## Zr6IrZn in R-3, no. 148
DFT (r2SCAN) results
density of states at the Fermi level with spin-orbit coupling: 1.05 per eV per atom
cohesive energy per atom with spin-orbit coupling (SOC): 5.46 eV per atom

## PdPtAu2Sn6 in P21/c, no. 14
DFT (r2SCAN) results
density of states at the Fermi level with spin-orbit coupling: 0.33 per eV per atom